W5Ta (No. 65) by PBEsol => density of states within about 0.2 eV of the Fermi level 0.415 states/eV per atom
titanium monosilicide (No. 65), [100] axis strained uniaxially by -1% by rSCAN => density of states within about 0.2 eV of the Fermi level 0.536 states/eV per atom
niobium diselenide, 2D sheet, ε_biax = +1.5% in plane by WC => density of states within about 0.2 eV of the Fermi level 0.880 states/eV per atom
Sr2TiNbO6 (P4/mmm) by PBEsol => density of states within about 0.2 eV of the Fermi level 0.189 states/eV per atom, shear modulus (Hill average) 104.3 GPa, Young's modulus (Hill average) 263.7 GPa, elastic constant C11 371.4 GPa, elastic constant C12 96.19 GPa, elastic constant C13 94.67 GPa